* Ti3Cu2 in I4/mmm, tetragonal, pressure: 2 GPa: DFT (PBEsol) V/N 14 Å3/atom
* GdScO2 in R-3m, rhombohedral, pressure: 12 GPa: PBEsol+U V/N 16 Å3/atom
* Ti3Ni in Pm-3n, cubic: DFT (PBEsol) V/N 14 Å3/atom
* CuAu2BiIn in P3m1, trigonal: SevenNet-0 (machine-learned potential) V/N 22 Å3/atom